DFT results

Within r²SCAN+rVV10, melt-quenched amorphous Se-Ge-Te-In (29 at.% Ge, 17 at.% Te and 14 at.% In, balance Se) (remark: a learned potential made the glass) is found to have a volumetric mass density of 5.13 g/cc. Within r²SCAN with HSE06's shift, amorphous Al59La27Hf7Si7 oxynitride with 33% N (remark: a learned potential made the glass) is found to have a calculated E_Tauc of 4.254 eV and a n(633 nm) of 2.004. Within r²SCAN+rVV10, melt-quenched amorphous titanium niobium silicon oxide (Ti0.67Nb0.25Si0.08O2.125) (remark: a learned potential made the glass; this method failed its lab check; its conductivities tend to be low) is found to have an Allen–Feldman thermal conductivity κAF at T = 600 K of 1.22 W/(m K). A v_N center in melt-quenched amorphous Si4N2O5 was studied in HSE (remark: this method missed its lab check in oxides; a learned potential made the glass; HSE06 spreads holes too much in silica; only 2 of 6 sites gave a value), where its standard deviation of the vertical +1 → 0 trap level above the valence band edge, taken over sites equals 0.97 eV.